At the transition-state theory on RPBE//r2SCAN+rVV10 level, the reaction HfCl4 → HfCl3* + Cl* (dissociative adsorption) on bare wz-ZnO(10-10) surface (periodic surface cell, 1.34 nm²) (remark: r2SCAN+rVV10 missed its lab check on barriers) shows a log10 of the rate constant of crossing the barrier in s⁻¹ (from the adsorbed state, 100 °C) of 9.2, a log10 of the rate constant of crossing the barrier in s⁻¹ (from the adsorbed state, 200 °C) of 10.0, a log10 of the rate constant of crossing the barrier in s⁻¹ (from the adsorbed state, 300 °C) of 10.5 and a log10 of the rate constant of crossing the barrier in s⁻¹ (from the adsorbed state, 400 °C) of 10.9. According to RPBE//rev-vdW-DF2, the surface step N<sub>2</sub>H<sub>4</sub>* + Cl* → NH<sub>2</sub>NH* + HCl* on the N/Ti-terminated (100) face of TiN (remark: freeing the products takes more than this barrier; only an estimate, as no saddle converged; a reactant or product has no intact minimum) has an activation barrier from the separately adsorbed reactants of 1.51 eV. At the optB88-vdW//PBE0-D3(BJ) level, the gas-phase reaction Ru(acac)2(CO)2 → Ru(acac)(CO)2 + acac (acac: acetylacetonate) (remark: not checked against measurements) shows a reaction enthalpy at 298 K of 331.5 kJ/mol. At the B2GP-PLYP-D3(BJ)//ωB97X-D3(BJ) level, the process ReBr<sub>5</sub>(g) + e⁻ → ReBr<sub>4</sub>(g) + Br⁺(g) + 2e⁻ (remark: not checked against measurements) shows a thermochemical threshold energy at 0 K of 13.98 eV. At the HSE06 ΔSCF on r2SCAN geometries level, an In atom (neighbours O at 2.08, 2.10, 2.20, 2.20, 2.22 and 2.35 Å; nearest metal Ga at 3.05 Å; 2.58 Å from the defect) at interstitial H (charge +1; as a hydroxyl; nearest metals Zn at 2.3 Å, In at 2.6 Å, In at 2.7 Å, In at 2.9 Å and In at 2.9 Å) in amorphous In-Ga-Zn oxide (In:Ga:Zn = 2:1:1) (remark: not checked against measurements; a learned potential made the glass; without the cell's charged background, about 0.2 eV higher per unit of positive charge) shows a core-level In 3d binding-energy shift (relative to its element's mean in the defect-free film) of 0.05 eV. According to r2SCAN, a freestanding 1.15 nm (111) film of aluminum (Al) (Fm-3m) (5 layers of atoms, upper face decorated with ordered nitrogen adatoms (7.3 nm⁻²), J ∥ [10-1], T = 300 K, decomposed by projected weight in spheres around the atoms) has a share of the ballistic conductance (on the adsorbed N) of 7.5 %, a share of the ballistic conductance (layer 1 from the top) of 12.4 %, a share of the ballistic conductance (layer 2 from the top) of 18.7 %, a share of the ballistic conductance (layer 3 from the top) of 19.0 %, a share of the ballistic conductance (layer 4 from the top) of 21.5 % and a share of the ballistic conductance (layer 5 from the top) of 21.0 %. According to PBE0-D3(BJ)//ωB97X-D3(BJ), the gas-phase dissociation Ni(dmap)2 → Ni(dmap) + dmap (dmap: 1-dimethylamino-2-propoxo) (remark: not checked against measurements; the double hybrid and the other functionals disagree) has a bond dissociation energy at 0 K of 4.25 eV. At the ωB97M-V//ωB97X-D3(BJ) level, the gas-phase dissociative electron attachment e⁻ + Et2S2 → CH3CH2SSCH2CH2⁻ (as loosely held pieces) + H (parent molecule: diethyl disulfide) (remark: not checked against measurements) shows a thermochemical threshold energy at 0 K of 2.09 eV. At the r2SCAN+rVV10 level, polar Pca2₁ HfO<sub>2</sub> with cation-site fractions of 12.5% Gd and 12.5% Nb (zero stress, single Hf<sub>24</sub>Gd<sub>4</sub>Nb<sub>4</sub>O<sub>64</sub> SQS cell, homogeneous polarization switching with polar and spacer layers interchanged) (remark: 4f levels left out) shows a volume per cation site (at the transition state) of 34.03 Å³ and a theoretical band gap (at the transition state) of 3.63 eV. At the LAK on r2SCAN geometries level, a Zn atom (bonded to 5 O at 1.90 to 2.43 Å) in InGaZnO<sub>4</sub> in the amorphous phase (undefected host, quenched structure no. 3) (remark: such values missed their lab check; a learned potential made the glass; the sign means little, as η is near 1) shows a quadrupole coupling C_Q of ⁶⁷Zn of 41.1 MHz. At the transition-state theory on HSE06-D3(BJ)//r2SCAN+rVV10 level, tricarbonyl(trimethylenemethane)ruthenium adsorbed on a full inhibitor layer of butyltrihydroxysilane (bound by Si(nBu)(OH)3 → SiC4H11O3* + H*; 2.8 per nm²) on methylated amorphous SiO<sub>2</sub> with 2.8 Si-CH<sub>3</sub>/nm² and 1.4 OH/nm² (model of SiOCH) (1.45 nm² supercell, gas pressure 10 Pa) (remark: not checked against measurements; one patch of a glass that a learned potential made; the slab may have a lower form; with estimated vibrations) shows a log10 of the equilibrium fractional coverage by the intact molecule, ignoring reactions (250 °C) of -8.8. At the rev-vdW-DF2//PBE0-D3(BJ) level, the gas-phase reaction SiH3OCH(CH3)2 → SiH2OCH(CH3)2 + H (remark: not checked against measurements) shows a reaction enthalpy at 298 K of 371.8 kJ/mol.